DFT results

compound & system & functional & remark & result \\
\hline
a Si dangling bond (backed by two Si and one Ge) near the interface of SiO2 on Si0.5Ge0.5(001) strained to Si & 0.8 Å into the Si0.5Ge0.5 from interface 2, total charge 0, reaction: Si-H + H′2 → Si-H′ + HH′ & HISS + transition-state theory with a kT/h prefactor & one path at one site in one model; the same calculation in HSE06 missed its lab check & order of magnitude, log10(k/s⁻¹), of the forward rate with zero-point vibrational energy correction at 125 °C -19.0; order of magnitude, log10(k/s⁻¹), of the forward rate with zero-point vibrational energy correction at 400 °C -5.7; log10(k$_{reverse}$ [s⁻¹]) at 125 °C, incl. ZPE -13.9; log10(k$_{reverse}$ [s⁻¹]) at 400 °C, incl. ZPE -2.7 \\
germanium dangling bond with two Ge neighbors and one O neighbor, near the interface between Ge(001) and Al$_{2}$O$_{3}$ & 0.9 Å into the Ge from interface 1, the upper (001) face of Ge against Al2O3, total charge -1, reaction: Ge-H + H in a bond of the channel → bare Ge + H2 & HISS + transition-state theory with a kT/h prefactor & one path at one site in one model; the reactants have a lower arrangement; not checked against measurements & order of magnitude, log10(k/s⁻¹), of the forward rate with zero-point vibrational energy correction at 125 °C 4.9; order of magnitude, log10(k/s⁻¹), of the forward rate with zero-point vibrational energy correction at 400 °C 8.4 \\
a Ga dangling bond (backed by three N) near the interface of HfO2 on GaN(0001) & 0.7 Å into the GaN from interface 1, the Ga face, (0001), of GaN against HfO2, total charge 0, reaction: Ga-H → bare Ga + H on a nearby anion & r2SCAN + transition-state theory with a kT/h prefactor & one path at one site in one model; not checked against measurements & order of magnitude, log10(k/s⁻¹), of the forward rate with zero-point vibrational energy correction at 125 °C -12.9; order of magnitude, log10(k/s⁻¹), of the forward rate with zero-point vibrational energy correction at 400 °C -2.1 \\
V_O near the m-HfO$_{2}$(001)/a-SiO$_{2}$ interface & 6.0 Å into the amorphous SiO2 from interface 1, total charge 0, reaction: Si-Si + HCl → Si-Cl + H-Si & r2SCAN+rVV10 + transition-state theory with a kT/h prefactor & one path at one site in one model; the reactants have a lower arrangement; not checked against measurements & order of magnitude, log10(k/s⁻¹), of the forward rate with zero-point vibrational energy correction at 125 °C -0.8; order of magnitude, log10(k/s⁻¹), of the forward rate with zero-point vibrational energy correction at 400 °C 5.0 \\
N dangling bond bonded to two Si, close to the interface of Si$_{3}$N$_{4}$ on polar GaN faces & 2.7 Å into the amorphous Si3N4 from interface 1, the Ga face, (0001), of GaN against Si3N4, total charge 0, reaction: N-H + H′2 → N-H′ + HH′ & r2SCAN + transition-state theory with a kT/h prefactor & one path at one site in one model; only one step of a longer route, starting from an intermediate; not checked against measurements & order of magnitude, log10(k/s⁻¹), of the forward rate with zero-point vibrational energy correction at 125 °C -2.6; order of magnitude, log10(k/s⁻¹), of the forward rate with zero-point vibrational energy correction at 400 °C 4.0; log10(k$_{reverse}$ [s⁻¹]) at 125 °C, incl. ZPE -2.6; log10(k$_{reverse}$ [s⁻¹]) at 400 °C, incl. ZPE 4.0 \\
Si dangling bond (three C back-bonds) near the nitrided SiO$_{2}$/4H-SiC(0001) and (000-1) interfaces & 0.7 Å into the 4H-SiC from interface 1, the Si face, (0001), of 4H-SiC against nitrided SiO2, total charge 0, reaction: Si-H + HCl → Si-Cl + H2 & HISS + transition-state theory with a kT/h prefactor & one path at one site in one model; not checked against measurements & order of magnitude, log10(k/s⁻¹), of the forward rate with zero-point vibrational energy correction at 125 °C -3.5; order of magnitude, log10(k/s⁻¹), of the forward rate with zero-point vibrational energy correction at 400 °C 3.4 \\
regular silicon-silicon bond near the interface of SiO$_{2}$ on Si$_{0.75}$Ge$_{0.25}$(001) biaxially strained to match silicon & 1.6 Å into the Si0.75Ge0.25 from interface 1, total charge 0, reaction: Si-Si + H2S → Si-SH + H-Si & r2SCAN + transition-state theory with a kT/h prefactor & one path at one site in one model; an end point may not be fully relaxed; more than one step, with one saddle converged; the reactants have a lower arrangement; not checked against measurements & order of magnitude, log10(k/s⁻¹), of the forward rate with zero-point vibrational energy correction at 125 °C -12.4; order of magnitude, log10(k/s⁻¹), of the forward rate with zero-point vibrational energy correction at 400 °C -1.8 \\
germanium dangling bond back-bonded to three germanium atoms near the interface of GeO$_{2}$ with Ge(001) & 0.9 Å into the Ge from interface 1, total charge 0, reaction: Ge-F + H2O → Ge-OH + HF & HSE06 + transition-state theory with a kT/h prefactor & one path at one site in one model; an end point may not be fully relaxed; HSE06 and r2SCAN have different tops; not checked against measurements & order of magnitude, log10(k/s⁻¹), of the forward rate with zero-point vibrational energy correction at 125 °C 4.7; order of magnitude, log10(k/s⁻¹), of the forward rate with zero-point vibrational energy correction at 400 °C 8.3; log10(k$_{reverse}$ [s⁻¹]) at 125 °C, incl. ZPE 5.5; log10(k$_{reverse}$ [s⁻¹]) at 400 °C, incl. ZPE 8.8 \\
regular O site near the amorphous SiO$_{2}$/β-Ga$_{2}$O$_{3}$($\bar{2}$01) interface & 0.4 Å into the amorphous SiO2 from interface 1, total charge +1, reaction: O-H → H on another O, sought towards the channel's middle & r2SCAN + transition-state theory with a kT/h prefactor & one path at one site in one model; the reactants have a lower arrangement; not checked against measurements & order of magnitude, log10(k/s⁻¹), of the forward rate with zero-point vibrational energy correction at 125 °C -0.1; order of magnitude, log10(k/s⁻¹), of the forward rate with zero-point vibrational energy correction at 400 °C 5.4 \\
a Si dangling bond (backed by two O and one Si) near the interface of SiO2 on Si(110) & 1.4 Å into the amorphous SiO2 from interface 1, total charge 0, reaction: among the atoms of Si• + H2S, a step that breaks S-H and forms Si-H & LC-ωPBE + transition-state theory with a kT/h prefactor & one path at one site in one model; a more direct path may be much lower; the reactants have a lower arrangement; not checked against measurements & order of magnitude, log10(k/s⁻¹), of the forward rate with zero-point vibrational energy correction at 125 °C 10.1; order of magnitude, log10(k/s⁻¹), of the forward rate with zero-point vibrational energy correction at 400 °C 11.5 \\
regular Si–O bond near the interface of a HfO$_{2}$/SiO$_{2}$/Si$_{0.75}$Ge$_{0.25}$(001) stack (Si$_{0.75}$Ge$_{0.25}$ strained to Si) & 1.7 Å into the amorphous SiO2 from interface 1, the upper (001) face of Si0.75Ge0.25 against SiO2, total charge 0, reaction: among the atoms of Si-O + H2, a step that breaks Hf-H and H-H and forms O-H and Si-H & RPBE + transition-state theory with a kT/h prefactor & one path at one site in one model; a more direct path may be much lower; not checked against measurements & order of magnitude, log10(k/s⁻¹), of the forward rate with zero-point vibrational energy correction at 125 °C -24.0; order of magnitude, log10(k/s⁻¹), of the forward rate with zero-point vibrational energy correction at 400 °C -8.7; log10(k$_{reverse}$ [s⁻¹]) at 125 °C, incl. ZPE 3.5; log10(k$_{reverse}$ [s⁻¹]) at 400 °C, incl. ZPE 7.5 \\
regular Si-O bond adjacent to the Al$_{2}$O$_{3}$/4H-SiC(0001) interface & 0.0 Å into the amorphous Al2O3 from interface 1, the Si face, (0001), of 4H-SiC against Al2O3, total charge 0, reaction: Si-O + H2 → Si-H + H-O & HISS + transition-state theory with a kT/h prefactor & one path at one site in one model; not checked against measurements & order of magnitude, log10(k/s⁻¹), of the forward rate with zero-point vibrational energy correction at 125 °C -18.5; order of magnitude, log10(k/s⁻¹), of the forward rate with zero-point vibrational energy correction at 400 °C -5.4; log10(k$_{reverse}$ [s⁻¹]) at 125 °C, incl. ZPE -2.8; log10(k$_{reverse}$ [s⁻¹]) at 400 °C, incl. ZPE 3.9 \\